DFT results

r2SCAN gives CaSc4Al5 [P4/mmm] a states at the Fermi level of 0.43 per eV per atom.
r2SCAN gives MnRuPdGa [F-43m, cubic] a states at the Fermi level of 0.54 per eV per atom.
r2SCAN gives MoNiGa [Imma, orthorhombic] a states at the Fermi level of 0.55 per eV per atom.
r2SCAN gives SrCoGa<sub>6</sub> [P4/mmm, tetragonal] a states at the Fermi level of 0.39 per eV per atom.